DFT results

Calculations on the gas-phase dissociative ionization e⁻ + SnOI → SnI⁺ + O + 2 e⁻ with PBE0-D3(BJ)//ωB97X-D3(BJ) (remark: not checked against measurements) yield a thermochemical reaction threshold ΔE(0 K) of 10.34 eV.
With harmonic transition-state theory on r2SCAN+rVV10//rev-vdW-DF2, we obtain for the reaction CH3C(CH2)C(C)CH2* → CH2C(C)C(CH2)CH2* + H* on Ru(10-15) (remark: the same calculation in rev-vdW-DF2 missed its lab check on barriers) a log10(kf/s⁻¹) at 200 °C of 6.4, a log10(kf/s⁻¹) at 300 °C of 7.5, a log10(kf/s⁻¹) at 400 °C of 8.3 and a log10 of the reverse reaction rate per site in s⁻¹ at unit coverages and 300 °C of 5.4.
Calculations on a single Cl-for-O substitution in an amorphous oxide with cation composition In:Ga:Zn = 2:2:1 (where the host O had one 1.91 Å bond to Zn and three bonds to In of 2.14, 2.18 and 2.25 Å) with HISS (remark: a learned potential made the glass; not checked against measurements; one site in one model) yield a transition level ε(1−/1+) measured down from the CBM of -0.48 eV.
Calculations on the reaction O-H* + MoCl5 → O-MoCl4* + HCl at a full inhibitor layer of (dimethylamino)trimethylsilane (bound by SiMe3(NMe2) + H* → SiC3H9* + C2H7N; 3.4 per nm²), less one molecule per cell, on amorphous TiO2 surface bearing 4.1 OH groups per nm² (simulation cell cross-section 1.46 nm²) with rev-vdW-DF2//r2SCAN+rVV10 (remark: not checked against measurements; one patch of a glass that a learned potential made) yield a transition-state energy relative to the separated reactants of -0.03 eV, a barrier height measured from the adsorbed state of 0.71 eV, a change in transition-state energy on inhibition, inhibited minus uninhibited, most favourable site on each surface of 0.67 eV, a ΔEr for forming the adsorbed products from the non-interacting reactants of -1.19 eV and an energy of the separated products relative to the separated reactants of -0.91 eV.
Calculations on one extra Cu atom in carbon-doped silicon oxide (SiCOH) with a 1:3 methyl-to-Si ratio (averaged over the lowest-energy site in each cell) with r2SCAN+rVV10 on r2SCAN geometries (remark: not checked against measurements; the glass is a bond-switching model; inside a band) yield a transition level ε(1+/2+) measured from the VBM of -0.02 eV.
With r2SCAN+rVV10 with PBEsol's Born charges and ε∞, we obtain for Ge-doped anatase TiO2 (2 Ge replacing Ti per 8 f.u.) (one quasi-random supercell, fully relaxed lattice, C2/m symmetry, parent anatase axes a ≤ b, monodomain response at 0 K and fixed strain) (remark: this method missed its lab check) an orientationally averaged static dielectric constant of 30.2, a static dielectric tensor component εaa of 33.2, a static relative permittivity along the b axis of 35.2 and a zero-frequency relative permittivity for E ∥ c of 22.0.
Calculations on O-site Cl in amorphous Ga-Zn mixed oxide ([Ga]:[Zn] = 1:5) (charge +1, as a chloride ion, with Cl bonded to Zn at 2.36 Å, Zn at 2.49 Å, Zn at 2.52 Å, Zn at 2.54 Å) with r²SCAN (remark: a learned potential made the glass) yield a highest harmonic frequency from a partial Hessian of the defect atoms only of 245 1/cm and a Bader charge on that Cl atom of -0.66 e.
Calculations on the AB-type thermal ALD cycle for Ir on Ir(211) (A = Ir(C5H5)(CO)2, B = NH3) (doses: 10 Pa for 2 s then 100 Pa for 10 s, with 5 s purges) with a mean-field microkinetic model on optB88-vdW//rev-vdW-DF2 (worse than guessing on published processes) (remark: this model missed its lab check; every site acts as a step edge in the model; the precursor already loosens a ligand as it lands; the model has no sink for the precursor's carbon, so any that stays limits growth; self-limited growth, with solid C favoured) yield a net Ir loading per cycle at T = 200 °C of 2.0 atoms/nm².
Calculations on hexafluoroacetylacetone (enol) adsorbed on Si0.5Ge0.5(100), with OH on each dimer's Si and H on its Ge, on alternate sides of the row (adsorbed as the whole molecule, 0.82 per square nanometre) with r2SCAN+rVV10 (remark: not checked against measurements; one random arrangement of the alloy; at best metastable, as a reacted form is lower in r2SCAN+rVV10) yield an E_slab+ads − E_slab − E_ads,free of -0.64 eV.
With CCSD(T) with measured sublimation enthalpies and rev-vdW-DF2's formation energy of the solid, we obtain for the reaction Ta(CH3)3Cl2(g) + 6 SiH3Cl(g) → TaSi2(s) + 3 SiH2Cl2(g) + SiCl2(g) + 9/2 H2(g) + 3 CH4(g) a ΔH(298 K) of reaction of -3.22 eV.
Calculations on a regular Si-N bond near the interface of nitrided SiO2 on 4H-SiC(11-20) (0.8 Å into the 4H-SiC from interface 1, total charge 0, reaction: Si-N + H2 → Si-H + H-N) with HSE (remark: one path at one site in one model; not checked against measurements) yield an IS energy referenced to the separated reactants, neutral site and gas-phase H2 of 0.30 eV, an energy of the transition state with respect to the neutral site plus free H2 of 2.33 eV and a final-state energy relative to the isolated neutral site and gas-phase H2 of 1.34 eV.
Calculations on polar orthorhombic (Pca21) ZrO2 with B on 12.5% of the cation sites and compensating vacancies on 3.12% of the O sites (stress-free, one quasi-random Zr28B4O62 cell) with r2SCAN+rVV10 (remark: the polar phase is strongly distorted) yield a cell volume per cation of 33.75 Å3 and a mean polar shift of the anions from ideal fluorite positions of 0.204 Å.